a-SiO2 with a free-OH surface coverage of 1.4 groups/nm², etch step (*O)2Si(OH)2 + H2O(g) + H2O(g) → (*O)Si(OH)3 + *OH + H2O(g) (H2O breaking the Si-O back bond, with a second H2O as the proton's relay; once the site has reacted with 1 H2O), at the Si that starts bonded to O at 1.61, O at 1.63, O at 1.63 and O at 1.64 Å, whose 1.61 Å bond breaks, 1.45 nm² cell / r²SCAN+rVV10 (remark: not checked against measurements; a better way to the gas may need less; one patch of a glass that a learned potential made; one site of one small amorphous model; the surface is metastable, as it has a lower form) / desorption energy of the gaseous product 0.45 eV
interstitial H in amorphous In2O3 (in cells of 150 atoms), mean over samples, Fermi level at the conduction band minimum, against ½H2 / HISS (remark: a learned potential made the glass; not checked against measurements) / formation energy at the most stable site (charge +1) -1.43 eV / formation energy at the most stable site (charge -1, counting only the hydride at -1) 0.83 eV
Pca2₁ HfO2 with 12.5% Y on cation sites, compensated by vacancies on 3.12% of O sites, (111) film at -2% biaxial strain, one quasi-random Hf28Y4O62 cell, single domain, axis 1 the long one and 3 along the polarization as counted from fluorite / r²SCAN+rVV10 (remark: not checked against measurements) / piezoelectric constant e33 -1.07 C/m² / piezoelectric constant e31 -0.36 C/m² / piezoelectric constant e32 -1.03 C/m² / piezoelectric constant e15 0.16 C/m² / piezoelectric constant e24 0.66 C/m²
zinc blende GaAs, Vac_Ga–Sn_Ga pair, net spin 2 μB at charge 0 and 1 μB at charge -1 / r2SCAN (remark: depends on the cell's size; such values missed their lab check) / relaxation energy (charge 0, from the geometry of charge -1) 0.08 eV / Huang Rhys factor (charge 0, from the geometry of charge -1) 6.1 / effective phonon energy (charge 0, along the 0/-1 configuration coordinate) 11 meV / relaxation energy (charge -1, from the geometry of charge 0) 0.09 eV / Huang Rhys factor (charge -1, from the geometry of charge 0) 6.5 / effective phonon energy (charge -1, along the 0/-1 configuration coordinate) 13 meV
ZnTe (F-43m, no. 216), Si_Zn defect / r²SCAN+rVV10 / Bader charge of the Si atom (defect charge -2) 0.20 e
bare W(110), surface W atom (bonded to 10 W, and to C of the adsorbate; 0.1 Å above the adsorbate-free surface's top heavy atom; one of 2 alike) beside intact adsorbed hexafluorobutadiene, coverage 0.88 per nm² / r²SCAN+rVV10 (remark: at best metastable, as a reacted form is lower) / shortest bond length W-W 2.69 Å / longest bond length W-W 3.18 Å / bond length W-C (to the adsorbate) 2.19 Å
amorphous HfF4, ligand transfer F* + CCl4 → Cl* + CFCl3, which hands Cl to a top Hf atom (originally bonded to 6 F), 1.39 nm² cell / ωB97M-V//r²SCAN+rVV10 (remark: not checked against measurements; one site of one small amorphous model) / adsorption energy before reaction (negative if bound) -0.49 eV / reaction energy (from the separated reactants to the separated products) -0.04 eV / reaction energy (from the separated reactants to the adsorbed products, before desorption) -0.31 eV / desorption energy of the gaseous product 0.27 eV
fluorine-on-oxygen substitutional defect in amorphous indium-gallium-zinc oxide (In:Ga:Zn molar ratio of 10:1:1), at an O site originally bonded to In at 2.01 Å, In at 2.12 Å, In at 2.14 Å / HSE06 (remark: a learned potential made the glass; not checked against measurements; one site in one model) / Fermi level, counted upwards from the conduction band minimum, at which the ion takes two electrons and parts into a neutral O vacancy and a distant ion (charge +1) 0.59 eV
clean C54-TiSi2(001) slab, C atom (bonded to 3 H and B, and to Ti of the surface; one of 2 alike) of intact adsorbed BMe3, coverage 0.64 per nm² / r²SCAN ΔSCF on r²SCAN+rVV10 geometries (remark: not checked against measurements; the thin slab distorts; the surface is metastable, as it has a lower form; a bond of the surface opens) / core-level C 1s binding-energy shift (relative to C bonded to 3 H and B in gaseous BMe3, after adding the adsorbate-free surface's work function) -1.79 eV / initial-state part of the C 1s shift (relative to C bonded to 3 H and B in gaseous BMe3, after adding the adsorbate-free surface's work function) 0.93 eV / final-state (screening) part of the C 1s shift (relative to C bonded to 3 H and B in gaseous BMe3, after adding the adsorbate-free surface's work function) -2.72 eV
bare Cu(111) surface, intact adsorbed 2,2,6,6-tetramethyl-3,5-heptanedione (enol), coverage 0.67 per nm² / r²SCAN on r²SCAN+rVV10 geometries / work function with the adsorbate 3.79 eV
zinc-blende GaSb (F-43m), Ga on Sb's site next to a vacancy of Sb, in its lowest form at each charge / DD-r²SCAN (remark: not checked against measurements) / transition level above valence band (0/-1) 0.00 eV / pressure coefficient of the transition level's height above the valence band (0/-1) -2 meV/GPa / pressure coefficient of the transition level's depth below the conduction band (0/-1) 147 meV/GPa
beta-Ga2O3, Zn_Ga–Ge_Ga pair, charge +1, spin 1/2, on the Ga site with 4 O at a mean 1.84 Å and the Ga site with 4 O at a mean 1.84 Å, about C1 symmetry, nucleus: Ga with 4 O at 1.82 to 1.87 Å, 3.23 Å from the atom with the most spin / PBEsol on HSE06 geometries (remark: the isotropic part lacks core polarization) / isotropic ⁶⁹Ga hyperfine coupling a -27.0 MHz / axial ⁶⁹Ga hyperfine coupling b (A∥ = a + 2b) 0.75 MHz
amorphous Ga-Zn-O with Ga:Zn = 1:1, O atom (bonded to 1 Ga and 2 Zn; to 1 Ga and 3 Zn without the defect; 2.58 Å from the defect) at an O vacancy (charge 0; the missing O was bonded to 4 Zn; nearest metals Zn at 1.8 Å, Zn at 1.8 Å, Zn at 1.9 Å, Zn at 3.0 Å and Ga at 3.3 Å) / r2SCAN (remark: such values missed their lab check; a learned potential made the glass) / quadrupole coupling C_Q of ¹⁷O 4.71 MHz / field-gradient asymmetry η 0.73
Ga3AlP4 (P-43m, no. 215), Sn_Al defect, an ordered alloy, in the growth that favours it most, with chemical potentials relative to the elements of 0 eV for Sn and -1.39 eV for Al / r²SCAN with HSE06 band edges (remark: not checked against measurements) / formation energy with Fermi level at valence band top (charge +1) -0.83 eV / formation energy with Fermi level in mid gap 0.31 eV
reaction in water in which H2O2 oxidizes the Si–H bond of Si(SiH3)3–H (a molecular model of silicon), 3 further explicit waters, etchant at 1 mol/L, one-step oxidation / ωB97M-V/SMD//B3LYP-D4 (remark: this method missed its lab check) / electronic energy of the reactant complex relative to the separated reactants -22.7 kJ/mol / electronic energy of the transition state relative to the separated reactants (Si-O forms, H-O forms, Si-H breaks and O-O breaks) 103.3 kJ/mol / electronic energy of the product complex relative to the separated reactants -434.1 kJ/mol
amorphous In-Zn-O with In:Zn = 5:1, O atom (bonded to 4 In at 2.10 to 2.17 Å), defect-free, quenched sample 3 / HSE06 on r²SCAN geometries (remark: such values missed their lab check; a learned potential made the glass) / quadrupole coupling C_Q of ¹⁷O 2.12 MHz
isolated Nb adatom at the B-type step (triangular microfacet) on Ti(0001) / r²SCAN+rVV10 (remark: this method missed its lab check on metal adatoms; the adatom is metastable, as it's lower once it enters or rearranges the surface) / adsorption energy at the step's foot, from the free atom (negative if bound) -6.162 eV
ScF3(100) at its fivefold site, ligand transfer F* + BCl3 → Cl* + BFCl2, which hands Cl to a top Sc atom (originally bonded to 5 F; already with 2 Cl in place of as many F), 1.62 nm² cell / rev-vdW-DF2//r²SCAN+rVV10 (remark: r2SCAN+rVV10 missed its lab check on barriers; a higher saddle may lie on the way; other bonds change too; the saddle covers only a later part of the step) / activation barrier (from the adsorbed state) 0.25 eV / transition-state energy (relative to the separated reactants) -0.74 eV / overall barrier (largest rise from any state to a later one, desorption included) 1.01 eV
NiAl (Pm-3m, no. 221), cleavage along a (110) plane doped with Cu at Ni sites, 2.16 Cu per nm² or 1 per 4 primitive cells of the plane, neutral cell, cut between atomic planes 2.02 Å apart, with Ni and Al outermost on both sides / r2SCAN / rigid separation energy (at a rigid opening of 0.25 Å) 0.310 J/m² / rigid separation energy (at a rigid opening of 0.45 Å) 0.801 J/m² / rigid separation energy (at a rigid opening of 0.53 Å) 1.017 J/m² / rigid separation energy (at a rigid opening of 0.65 Å) 1.341 J/m² / rigid separation energy (at a rigid opening of 0.9 Å) 1.964 J/m² / rigid separation energy (at a rigid opening of 1.4 Å) 2.848 J/m²
substitutional N at the Si site near the interface between SiO2 and the polar faces of 4H-SiC, 0.6 Å into the 4H-SiC from interface 2, the C face, (000-1), of 4H-SiC against SiO2, at a site bonded to 4 C / HSE06 (remark: one site in one model) / net spin moment (charge state +3) 0.00 μB / length of the N atom's shortest bond, to C (charge state +3) 1.231 Å / intrinsic atomic orbital (IAO) charge of the N atom (charge state +3) -0.04 e
InGaAs2, recoiling Ga atom, CuAu-ordered zinc blende structure, bonded to 4 As, 144-atom cell at 0 K, kicked about 3° off [111], 5° from pointing at a bonded neighbour, on a line that passes 0.2 Å from the As atom 2.5 Å ahead, one trajectory after a recoil of 13.1 eV / RPBE on r²SCAN geometries (remark: not checked against measurements) / energy stored in the relaxed damage 3.15 eV
an As dangling bond (backed by two Ga and one As) near the interface of Al2O3 on As-terminated GaAs(001), 1.2 Å into the GaAs from interface 1, the upper As-terminated (001) face of GaAs against Al2O3, total charge 0, reaction: As-H → bare As + H on a nearby anion / r2SCAN (remark: one path at one site in one model; only H's modes are counted; not checked against measurements) / zero-point correction to the forward barrier (with hydrogen) -0.071 eV / zero-point correction to the forward barrier (with deuterium) -0.050 eV / zero-point correction to the reverse barrier (with hydrogen) -0.189 eV / zero-point correction to the reverse barrier (with deuterium) -0.134 eV / zero-point correction to the reaction energy (with hydrogen) 0.118 eV / zero-point correction to the reaction energy (with deuterium) 0.083 eV
α-AlF3(01-12) at its sixfold site, reaction Al* + F* + NH3(g) → Al(NH2)* + HF(g) at a top Al atom (originally bonded to 6 F), 1.92 nm² cell / HSE06-D3(BJ)//r²SCAN+rVV10 (remark: not checked against measurements) / reaction energy of the ligand's uptake 0.38 eV
gas-phase dissociation Ni(OH)(iPr-amd) → Ni(iPr-amd) + OH, iPr-amd: N,N'-diisopropylacetamidinato / PBE0-D3(BJ)//ωB97X-D3(BJ) (remark: not checked against measurements) / bond dissociation energy at 0 K 3.87 eV
gas-phase electron-impact dissociative ionization MgCl(NiPr2) + e⁻ → Cl⁺ + Mg(NiPr2) + 2e⁻ / PBE0-D3(BJ)//ωB97X-D3(BJ) (remark: not checked against measurements) / thermochemical threshold energy at 0 K 17.80 eV
tetragonal polymorph of Hf0.5Zr0.5O2 (P42/nmc) with 6.25% of its cation sites taken by Y and 6.25% by Ta, clamped to the polar phase's (001) plane at 0% biaxial strain, in its own lowest orientation, one quasi-random Hf14Zr14Y2Ta2O64 cell / r²SCAN+rVV10 (remark: this method missed its lab check) / energy relative to the polar Pca21 film 41.9 meV per formula unit
Rh (Fm-3m, no. 225), cleavage along a (111) plane doped with Ti at Rh sites, 4.0 Ti per nm² or 1 per 4 primitive cells of the plane, neutral cell, cut between atomic planes 2.19 Å apart / r²SCAN+rVV10 on r²SCAN geometries (remark: not checked against measurements; r2SCAN probably overstates the clean faces' magnetism) / relaxed work of separation (both faces together) 5.51 J/m²
SnF4(001), ligand transfer F* + TiCl4 → Cl* + TiFCl3, which hands Cl to a top Sn atom (originally bonded to 6 F; already with 2 Cl in place of as many F), 1.65 nm² cell / r²SCAN+rVV10 (remark: this method missed its lab check on barriers; a higher saddle may lie on the way; a lower path may exist) / activation barrier (from the adsorbed state) 0.89 eV / transition-state energy (relative to the separated reactants) 0.46 eV / reverse barrier (from the adsorbed products) 0.59 eV / overall barrier (largest rise from any state to a later one, desorption included) 0.89 eV
sinoite (Si2N2O), N_O–B_Si pair, charge -1, spin 1/2, about C1 symmetry, nucleus: B with 4 N at 1.51 to 1.60 Å, part of the defect, 1.51 Å from the atom with the most spin / HSE06 / quadrupole coupling eQVzz/h of ¹¹B -0.57 MHz / field-gradient asymmetry η 0.05 / net spin on the atom (in its Voronoi cell) -0.010 electrons / net s spin on the atom (in its PAW sphere) -0.005 electrons / net p spin on the atom (in its PAW sphere) -0.016 electrons
GaN(10-10) with one OH on each top Ga and one H on each top N, with adsorbed CF2, coverage 1.01 per nm², reacted: CHOF2 (with OH from the surface, on Ga) / r²SCAN+rVV10 (remark: not checked against measurements; other products may be lower) / reactive adsorption energy from the gas (negative if exothermic) -2.27 eV
anatase TiO2(001) hydroxylated to 4.7 terminal OH groups/nm², surface Ti atom (bonded to 6 O; 1.5 Å below the adsorbate-free surface's top heavy atom; Ti-O 1.81 to 2.16 Å) beside intact adsorbed ZrCl4, coverage 0.78 per nm² / r²SCAN ΔSCF on r²SCAN+rVV10 geometries (remark: its lab check passed, but had no case like this; the real surface's full reconstruction is left out; less sure for a transition metal in a compound) / initial-state part of the Ti 2p3/2 shift (relative to the substrate's own line) -0.52 eV
nitrogen interstitial close to the amorphous Al2O3/amorphous InGa3Zn2O8 interface, 0.7 Å into the amorphous InGa3Zn2O8 from interface 2, bonded to 1 In + 2 O at charge +3, bonded to 1 Ga + 1 O + 2 Zn at charge -1 / HSE06 (remark: one site in one model) / net spin moment (charge state -1) 0.00 μB / length of the N atom's shortest bond, to O (charge state -1) 1.496 Å / intrinsic atomic orbital (IAO) charge of the N atom (charge state -1) -0.89 e